Task: estimate the r2SCAN+U+rVV10 result for orthorhombic GaIn4Fe6MnO18 (Pnnm).
Answer: energy lowering from the most stable collinear to a non-collinear spin structure 12.0 meV per magnetic atom, stabilisation energy of non-collinear magnetic order at fixed crystal structure 13.5 meV per magnetic atom, noncoplanar stabilization energy relative to the most stable coplanar or collinear spin configuration 0.0 meV per magnetic atom, energy gain of the lowest magnetic state found (collinear or noncollinear) over the trial's own order 12.0 meV per magnetic atom, spin-spin angle θij of the nearest noncollinear pair 127 degrees and net magnetisation per magnetic atom with non-collinear spins allowed 0.42 Bohr magnetons

Task: estimate the r2SCAN+U result for cubic Re2Ni2Cu3O12 (Pn-3).
Answer: energy lowering from the most stable collinear to a non-collinear spin structure 0.6 meV per magnetic atom, stabilisation energy of non-collinear magnetic order at fixed crystal structure 0.6 meV per magnetic atom, noncoplanar stabilization energy relative to the most stable coplanar or collinear spin configuration 0.0 meV per magnetic atom, energy gain of the lowest magnetic state found (collinear or noncollinear) over the trial's own order 0.6 meV per magnetic atom, spin-spin angle θij of the nearest noncollinear pair 55 degrees and net magnetisation per magnetic atom with non-collinear spins allowed 0.00 Bohr magnetons

Q: What does r2SCAN+U give for tetragonal FeCsO2 (P4_2/mnm)?
A: The energy lowering from the most stable collinear to a non-collinear spin structure is 21.1 meV per magnetic atom, the stabilisation energy of non-collinear magnetic order at fixed crystal structure is 22.9 meV per magnetic atom, the noncoplanar stabilization energy relative to the most stable coplanar or collinear spin configuration is 0.0 meV per magnetic atom, the energy gain of the lowest magnetic state found (collinear or noncollinear) over the trial's own order is 22.4 meV per magnetic atom, the spin-spin angle θij of the nearest noncollinear pair is 135 degrees and the net magnetisation per magnetic atom with non-collinear spins allowed is 0.00 Bohr magnetons.

Task: estimate the r2SCAN meta-GGA result for Mn2CuGa (Fm-3m).
Answer: energy lowering from the most stable collinear to a non-collinear spin structure 71.2 meV per magnetic atom, stabilisation energy of non-collinear magnetic order at fixed crystal structure 65.8 meV per magnetic atom, noncoplanar stabilization energy relative to the most stable coplanar or collinear spin configuration 0.0 meV per magnetic atom, energy gain of the lowest magnetic state found (collinear or noncollinear) over the trial's own order 71.2 meV per magnetic atom, spin-spin angle θij of the nearest noncollinear pair 99 degrees and net magnetisation per magnetic atom with non-collinear spins allowed 2.42 Bohr magnetons

Q: What does r2SCAN+U give for Cu3MgGe2O8 (P43212)?
A: The energy lowering from the most stable collinear to a non-collinear spin structure is 0.0 meV per magnetic atom, the stabilisation energy of non-collinear magnetic order at fixed crystal structure is 0.0 meV per magnetic atom, the noncoplanar stabilization energy relative to the most stable coplanar or collinear spin configuration is 0.0 meV per magnetic atom, the energy gain of the lowest magnetic state found (collinear or noncollinear) over the trial's own order is 2.7 meV per magnetic atom, the net magnetisation per magnetic atom with non-collinear spins allowed is 0.33 Bohr magnetons and the magnetization allowing for noncollinear spins is 0.08 T.

Q: What does r2SCAN meta-GGA give for trigonal CuFeMgAs2 (P3m1)?
A: The energy lowering from the most stable collinear to a non-collinear spin structure is 9.1 meV per magnetic atom, the stabilisation energy of non-collinear magnetic order at fixed crystal structure is 17.9 meV per magnetic atom, the noncoplanar stabilization energy relative to the most stable coplanar or collinear spin configuration is 0.0 meV per magnetic atom, the energy gain of the lowest magnetic state found (collinear or noncollinear) over the trial's own order is 9.1 meV per magnetic atom, the spin-spin angle θij of the nearest noncollinear pair is 120 degrees and the net magnetisation per magnetic atom with non-collinear spins allowed is 0.00 Bohr magnetons.

Q: What does r2SCAN meta-GGA give for hexagonal iron trigallide (FeGa3) (P6_3/mmc)?
A: The energy lowering from the most stable collinear to a non-collinear spin structure is 0.0 meV per magnetic atom, the stabilisation energy of non-collinear magnetic order at fixed crystal structure is 0.0 meV per magnetic atom, the noncoplanar stabilization energy relative to the most stable coplanar or collinear spin configuration is 0.0 meV per magnetic atom, the energy gain of the lowest magnetic state found (collinear or noncollinear) over the trial's own order is 23.9 meV per magnetic atom, the net magnetisation per magnetic atom with non-collinear spins allowed is 0.00 Bohr magnetons and the magnetization allowing for noncollinear spins is 0.00 T.

Q: What does r2SCAN meta-GGA give for trigonal CuFeCaAs2 (P3m1)?
A: The energy lowering from the most stable collinear to a non-collinear spin structure is 26.9 meV per magnetic atom, the stabilisation energy of non-collinear magnetic order at fixed crystal structure is 34.5 meV per magnetic atom, the noncoplanar stabilization energy relative to the most stable coplanar or collinear spin configuration is 0.0 meV per magnetic atom, the energy gain of the lowest magnetic state found (collinear or noncollinear) over the trial's own order is 26.9 meV per magnetic atom, the spin-spin angle θij of the nearest noncollinear pair is 120 degrees and the net magnetisation per magnetic atom with non-collinear spins allowed is 0.00 Bohr magnetons.

Task: estimate the r2SCAN meta-GGA result for orthorhombic Mn3B (Cmcm).
Answer: energy lowering from the most stable collinear to a non-collinear spin structure 0.0 meV per magnetic atom, stabilisation energy of non-collinear magnetic order at fixed crystal structure 0.0 meV per magnetic atom, noncoplanar stabilization energy relative to the most stable coplanar or collinear spin configuration 0.0 meV per magnetic atom, energy gain of the lowest magnetic state found (collinear or noncollinear) over the trial's own order 0.0 meV per magnetic atom, net magnetisation per magnetic atom with non-collinear spins allowed 0.00 Bohr magnetons and magnetization allowing for noncollinear spins 0.00 T

Task: estimate the r2SCAN meta-GGA result for YFePdAs2 (P3m1).
Answer: energy lowering from the most stable collinear to a non-collinear spin structure 0.0 meV per magnetic atom, stabilisation energy of non-collinear magnetic order at fixed crystal structure 0.0 meV per magnetic atom, noncoplanar stabilization energy relative to the most stable coplanar or collinear spin configuration 0.0 meV per magnetic atom, energy gain of the lowest magnetic state found (collinear or noncollinear) over the trial's own order 0.0 meV per magnetic atom, net magnetisation per magnetic atom with non-collinear spins allowed 0.00 Bohr magnetons and magnetization allowing for noncollinear spins 0.00 T

Task: estimate the r2SCAN meta-GGA result for tetragonal GaIrMn (I-4m2).
Answer: energy lowering from the most stable collinear to a non-collinear spin structure 12.5 meV per magnetic atom, stabilisation energy of non-collinear magnetic order at fixed crystal structure 38.6 meV per magnetic atom, noncoplanar stabilization energy relative to the most stable coplanar or collinear spin configuration 11.6 meV per magnetic atom, energy gain of the lowest magnetic state found (collinear or noncollinear) over the trial's own order 12.5 meV per magnetic atom, spin-spin angle θij of the nearest noncollinear pair 109 degrees and net magnetisation per magnetic atom with non-collinear spins allowed 0.00 Bohr magnetons

Q: What does r2SCAN+rVV10 give for monoclinic In2FeTe4 (Cm)?
A: The energy lowering from the most stable collinear to a non-collinear spin structure is 8.4 meV per magnetic atom, the stabilisation energy of non-collinear magnetic order at fixed crystal structure is 7.1 meV per magnetic atom, the noncoplanar stabilization energy relative to the most stable coplanar or collinear spin configuration is 0.0 meV per magnetic atom, the energy gain of the lowest magnetic state found (collinear or noncollinear) over the trial's own order is 8.4 meV per magnetic atom, the spin-spin angle θij of the nearest noncollinear pair is 126 degrees and the net magnetisation per magnetic atom with non-collinear spins allowed is 0.22 Bohr magnetons.

Q: What does r2SCAN meta-GGA give for Mn3RhH (P-4m2)?
A: The energy lowering from the most stable collinear to a non-collinear spin structure is 66.0 meV per magnetic atom, the stabilisation energy of non-collinear magnetic order at fixed crystal structure is 78.3 meV per magnetic atom, the noncoplanar stabilization energy relative to the most stable coplanar or collinear spin configuration is 0.0 meV per magnetic atom, the energy gain of the lowest magnetic state found (collinear or noncollinear) over the trial's own order is 66.0 meV per magnetic atom, the spin-spin angle θij of the nearest noncollinear pair is 120 degrees and the net magnetisation per magnetic atom with non-collinear spins allowed is 0.00 Bohr magnetons.

Task: estimate the r2SCAN+U result for Fe3GaVO8 (Cm).
Answer: energy lowering from the most stable collinear to a non-collinear spin structure 1.4 meV per magnetic atom, stabilisation energy of non-collinear magnetic order at fixed crystal structure 0.9 meV per magnetic atom, noncoplanar stabilization energy relative to the most stable coplanar or collinear spin configuration 0.0 meV per magnetic atom, energy gain of the lowest magnetic state found (collinear or noncollinear) over the trial's own order 1.4 meV per magnetic atom, spin-spin angle θij of the nearest noncollinear pair 8 degrees and net magnetisation per magnetic atom with non-collinear spins allowed 1.73 Bohr magnetons

Task: estimate the r2SCAN+U result for hexagonal Mn5Zn3O8 (P6_3mc).
Answer: energy lowering from the most stable collinear to a non-collinear spin structure 7.5 meV per magnetic atom, stabilisation energy of non-collinear magnetic order at fixed crystal structure 9.2 meV per magnetic atom, noncoplanar stabilization energy relative to the most stable coplanar or collinear spin configuration 0.0 meV per magnetic atom, energy gain of the lowest magnetic state found (collinear or noncollinear) over the trial's own order 7.5 meV per magnetic atom, spin-spin angle θij of the nearest noncollinear pair 120 degrees and net magnetisation per magnetic atom with non-collinear spins allowed 0.50 Bohr magnetons

Task: estimate the r2SCAN meta-GGA result for hexagonal PdMn3 (P6_3/mmc).
Answer: energy lowering from the most stable collinear to a non-collinear spin structure 18.1 meV per magnetic atom, stabilisation energy of non-collinear magnetic order at fixed crystal structure 18.8 meV per magnetic atom, noncoplanar stabilization energy relative to the most stable coplanar or collinear spin configuration 0.0 meV per magnetic atom, energy gain of the lowest magnetic state found (collinear or noncollinear) over the trial's own order 18.1 meV per magnetic atom, spin-spin angle θij of the nearest noncollinear pair 120 degrees and net magnetisation per magnetic atom with non-collinear spins allowed 0.00 Bohr magnetons

Q: What does r2SCAN+U give for NaCu3Zn2Ru2O12 (Pn-3)?
A: The energy lowering from the most stable collinear to a non-collinear spin structure is 0.0 meV per magnetic atom, the stabilisation energy of non-collinear magnetic order at fixed crystal structure is 0.0 meV per magnetic atom, the noncoplanar stabilization energy relative to the most stable coplanar or collinear spin configuration is 0.0 meV per magnetic atom, the energy gain of the lowest magnetic state found (collinear or noncollinear) over the trial's own order is 0.0 meV per magnetic atom, the net magnetisation per magnetic atom with non-collinear spins allowed is 0.00 Bohr magnetons and the magnetization allowing for noncollinear spins is 0.00 T.

Q: What does r2SCAN+rVV10 give for Mg2Fe2Se5 (P-3m1)?
A: The energy lowering from the most stable collinear to a non-collinear spin structure is 24.5 meV per magnetic atom, the stabilisation energy of non-collinear magnetic order at fixed crystal structure is 32.4 meV per magnetic atom, the noncoplanar stabilization energy relative to the most stable coplanar or collinear spin configuration is 0.0 meV per magnetic atom, the energy gain of the lowest magnetic state found (collinear or noncollinear) over the trial's own order is 24.5 meV per magnetic atom, the spin-spin angle θij of the nearest noncollinear pair is 120 degrees and the net magnetisation per magnetic atom with non-collinear spins allowed is 0.00 Bohr magnetons.

Q: What does r2SCAN meta-GGA give for hexagonal Mn3Ta2Zr2 (P6/mmm)?
A: The energy lowering from the most stable collinear to a non-collinear spin structure is 0.0 meV per magnetic atom, the stabilisation energy of non-collinear magnetic order at fixed crystal structure is 0.0 meV per magnetic atom, the noncoplanar stabilization energy relative to the most stable coplanar or collinear spin configuration is 0.0 meV per magnetic atom, the energy gain of the lowest magnetic state found (collinear or noncollinear) over the trial's own order is 0.0 meV per magnetic atom, the net magnetisation per magnetic atom with non-collinear spins allowed is 0.80 Bohr magnetons and the magnetization allowing for noncollinear spins is 0.23 T.

Q: What does r2SCAN meta-GGA give for antiperovskite AgMn3N?
A: The energy lowering from the most stable collinear to a non-collinear spin structure is 29.6 meV per magnetic atom, the stabilisation energy of non-collinear magnetic order at fixed crystal structure is 30.4 meV per magnetic atom, the noncoplanar stabilization energy relative to the most stable coplanar or collinear spin configuration is 13.6 meV per magnetic atom, the energy gain of the lowest magnetic state found (collinear or noncollinear) over the trial's own order is 29.6 meV per magnetic atom, the spin-spin angle θij of the nearest noncollinear pair is 80 degrees and the net magnetisation per magnetic atom with non-collinear spins allowed is 2.32 Bohr magnetons.

Q: What does r2SCAN meta-GGA give for Cu3Au-type Mn3Ge?
A: The energy lowering from the most stable collinear to a non-collinear spin structure is 94.8 meV per magnetic atom, the stabilisation energy of non-collinear magnetic order at fixed crystal structure is 113.3 meV per magnetic atom, the energy gain of the lowest magnetic state found (collinear or noncollinear) over the trial's own order is 123.6 meV per magnetic atom, the spin-spin angle θij of the nearest noncollinear pair is 108 degrees, the net magnetisation per magnetic atom with non-collinear spins allowed is 1.23 Bohr magnetons and the magnetization allowing for noncollinear spins is 0.77 T.

Task: estimate the r2SCAN meta-GGA result for monoclinic Ga3Co2Mn3Hf4 (C2/m).
Answer: energy lowering from the most stable collinear to a non-collinear spin structure 0.0 meV per magnetic atom, stabilisation energy of non-collinear magnetic order at fixed crystal structure 0.0 meV per magnetic atom, noncoplanar stabilization energy relative to the most stable coplanar or collinear spin configuration 0.0 meV per magnetic atom, energy gain of the lowest magnetic state found (collinear or noncollinear) over the trial's own order 0.0 meV per magnetic atom, net magnetisation per magnetic atom with non-collinear spins allowed 0.69 Bohr magnetons and magnetization allowing for noncollinear spins 0.22 T

Q: What does r2SCAN+U give for rhombohedral manganous ferrite (MnFe2O4) (R-3)?
A: The energy lowering from the most stable collinear to a non-collinear spin structure is 5.1 meV per magnetic atom, the stabilisation energy of non-collinear magnetic order at fixed crystal structure is 3.8 meV per magnetic atom, the noncoplanar stabilization energy relative to the most stable coplanar or collinear spin configuration is 0.0 meV per magnetic atom, the energy gain of the lowest magnetic state found (collinear or noncollinear) over the trial's own order is 5.1 meV per magnetic atom, the spin-spin angle θij of the nearest noncollinear pair is 152 degrees and the net magnetisation per magnetic atom with non-collinear spins allowed is 0.81 Bohr magnetons.

Task: estimate the r2SCAN+rVV10 result for NiAs-type CrSe (P63/mmc).
Answer: energy lowering from the most stable collinear to a non-collinear spin structure 31.1 meV per magnetic atom, stabilisation energy of non-collinear magnetic order at fixed crystal structure 25.0 meV per magnetic atom, noncoplanar stabilization energy relative to the most stable coplanar or collinear spin configuration 4.7 meV per magnetic atom, energy gain of the lowest magnetic state found (collinear or noncollinear) over the trial's own order 31.1 meV per magnetic atom, spin-spin angle θij of the nearest noncollinear pair 108 degrees and net magnetisation per magnetic atom with non-collinear spins allowed 2.24 Bohr magnetons